Crystal & Theory & Remark & Density (d) [g/cm^3] & Young's modulus [GPa] & Mean coordination of the cations & avg. bond length [angstrom] & Formation energy relative to the pure elements [eV atom⁻¹] \\
\hline
amorphous Bi0.63Pb0.24Zn0.13Ox & r²SCAN+rVV10 & a learned potential made the glass & 8.030 & 32.9 & 4.42 & 2.230 & -1.26 \\